- Ti2AlC [P63/mmc], Co on Ti's site: optB86b-vdW on r²SCAN geometries (remark: not checked against measurements) Co impurity formation energy, referenced to bulk Co and bulk Ti 2.17 eV
- α-cristobalite SiO2(101) with 4.9 single silanols per nm², surface O atom (bonded to H and Si, and to B of the adsorbate; donating an H bond to O; level with the adsorbate-free surface's top heavy atom) beside intact adsorbed BH3, coverage 0.61 per nm²: r²SCAN ΔSCF on r²SCAN+rVV10 geometries (remark: its lab check passed, but had no case like this) O 1s core-electron binding energy (CEBE) from the adsorbate-free substrate's vacuum level on a scale anchored to one measured line 539.86 eV, O 1s chemical shift referenced to the substrate's own O 1s line 1.89 eV, O 1s initial-state shift vs. the substrate line 1.56 eV, final-state term of ΔE_B(O 1s) relative to the substrate peak 0.33 eV
- TiSi2 [Fddd, #70], Ni dissolved, rich limits from the elemental reference phases or the onset of spontaneous vacancy formation, neglecting secondary compound phases: DFT (r2SCAN) (remark: not checked against measurements) equilibrium activation energy for diffusion by the interstitial mechanism, relative to its most stable site (Ti-rich limit) 1.92 eV, equilibrium activation energy for diffusion by the interstitial mechanism, relative to its most stable site (Si-rich limit) 1.88 eV
- indium at the Σ13 (320)[001] symmetric tilt boundary of face-centered cubic Cu, one impurity atom per 0.69 nm²: DFT (r2SCAN) (remark: this method missed its lab check) solute segregation energy to the lowest-energy site from a substitutional site in bulk Cu (negative if bound) -0.96 eV